Calculated properties

* a-InGaZnO (In:Ga:Zn = 3:1:2), O atom (bonded to 2 In and 2 Zn; 3.76 Å from the defect) at interstitial H (charge +1; as a hydroxyl; nearest metals In at 2.6 Å, In at 2.7 Å, In at 2.7 Å, Zn at 2.9 Å and Ga at 3.0 Å): LAK on r²SCAN geometries (remark: such values missed their lab check; a learned potential made the glass; the structure isn't a minimum in HSE06) quadrupole coupling C_Q of ¹⁷O 2.32 MHz